corundum (Al$_{2}$O$_{3}$), oxygen divacancy (V$_\text{O}$–V$_\text{O}$), charge +1, spin 1/2, about Ci symmetry, nucleus: O with 4 Al at 1.87 to 1.96 Å, 3.22 Å from the atom with the most spin, mean of 2 alike
functional: PBEsol on HSE06 geometries
¹⁷O isotropic hyperfine coupling constant: -13.0 MHz
uniaxial hyperfine constant b of the oxygen-17 nucleus (A∥ = a + 2b): -2.80 MHz
¹⁷O quadrupolar coupling constant C$_{Q}$: 2.72 MHz
local spin population from Voronoi analysis: 0.023 electrons

monoclinic InGaZnO$_{4}$ (P2/m), Li on the Zn site (Li$_\text{Zn}$), Ga and Zn ordered in rows, charge 0, spin 1/2, about C1 symmetry, nucleus: O with 1 Li at 1.95 Å and 3 In at 2.13 to 2.14 Å, 2.84 Å from the atom with the most spin
functional: DD-PBE0 on HSE06 geometries
¹⁷O isotropic hyperfine coupling constant: -6.04 MHz
uniaxial hyperfine constant b of the oxygen-17 nucleus (A∥ = a + 2b): -6.05 MHz
¹⁷O quadrupolar coupling constant C$_{Q}$: 2.73 MHz
local spin population from Voronoi analysis: 0.033 electrons

monoclinic HfZrO$_{4}$ (Pc), Fe on the Hf site (Fe$_\text{Hf}$), polar orthorhombic phase, Hf and Zr in alternate (001) planes, charge +2, spin 2, about C1 symmetry, nucleus: O with 1 Fe at 1.88 Å, 1 Hf at 2.16 Å and 1 Zr at 2.33 Å, 1.88 Å from the atom with the most spin
functional: PBEsol on HSE06 geometries
remark: a lower, rearranged state exists; the ground state is unsure
¹⁷O isotropic hyperfine coupling constant: -8.86 MHz
uniaxial hyperfine constant b of the oxygen-17 nucleus (A∥ = a + 2b): -17.0 MHz
local spin population from Voronoi analysis: 0.417 electrons

HfO2 (Pca21), interstitial H next to interstitial O, charge 0, spin 1/2, about C1 symmetry, nucleus: O with 1 H at 0.99 Å and 3 Hf at 2.14 to 2.40 Å, part of the defect, 2.29 Å from the atom with the most spin
functional: PBEsol on HSE06 geometries
remark: this charge is never the stable one; the electron may be partly the host's own
¹⁷O isotropic hyperfine coupling constant: -9.33 MHz
uniaxial hyperfine constant b of the oxygen-17 nucleus (A∥ = a + 2b): -3.77 MHz
¹⁷O quadrupolar coupling constant C$_{Q}$: -4.08 MHz
local spin population from Voronoi analysis: 0.020 electrons

α-quartz SiO$_{2}$, P on the O site (P$_\text{O}$), charge +1, spin 1, about C1 symmetry, nucleus: O with 2 Si at 1.59 to 1.62 Å, 3.09 Å from the atom with the most spin
functional: HSE
remark: the ground state is unsure
¹⁷O isotropic hyperfine coupling constant: -3.31 MHz
uniaxial hyperfine constant b of the oxygen-17 nucleus (A∥ = a + 2b): -2.86 MHz
¹⁷O quadrupolar coupling constant C$_{Q}$: -5.35 MHz
η: 0.29
local spin population from Voronoi analysis: 0.037 electrons
l = 0 projected spin population in the atom's PAW sphere: 0.001 electrons

zircon-type HfSiO$_{4}$, vacancy-N pair (V$_\text{O}$–N$_\text{O}$), charge +2, spin 1/2, about Cs symmetry, nucleus: O with 1 Si at 1.63 Å and 2 Hf at 2.12 to 2.30 Å, 2.71 Å from the atom with the most spin, mean of 2 alike
functional: PBEsol on HSE06 geometries
¹⁷O isotropic hyperfine coupling constant: -11.1 MHz
uniaxial hyperfine constant b of the oxygen-17 nucleus (A∥ = a + 2b): -6.88 MHz
local spin population from Voronoi analysis: 0.042 electrons

monoclinic ZrO$_{2}$ (P2$_{1}$/c), As on the O site (As$_\text{O}$), charge +2, spin 1/2, on the O site with 3 Zr at a mean 2.09 Å, about C1 symmetry, nucleus: O with 3 Zr at 2.04 to 2.15 Å, 2.67 Å from the atom with the most spin
functional: PBEsol on HSE06 geometries
remark: this charge is never the stable one
¹⁷O isotropic hyperfine coupling constant: -11.5 MHz
uniaxial hyperfine constant b of the oxygen-17 nucleus (A∥ = a + 2b): -6.07 MHz
¹⁷O quadrupolar coupling constant C$_{Q}$: -0.72 MHz
local spin population from Voronoi analysis: 0.042 electrons

wurtzite ZnO (P63mc), In on Zn's site next to a vacancy of Zn, charge 0, spin 1/2, about C1 symmetry, nucleus: O with 3 Zn at 2.00 to 2.01 Å, with the most spin
functional: HSE
¹⁷O isotropic hyperfine coupling constant: -55.5 MHz
uniaxial hyperfine constant b of the oxygen-17 nucleus (A∥ = a + 2b): -126 MHz
¹⁷O quadrupolar coupling constant C$_{Q}$: -13.2 MHz
η: 0.02
local spin population from Voronoi analysis: 0.863 electrons
l = 0 projected spin population in the atom's PAW sphere: 0.013 electrons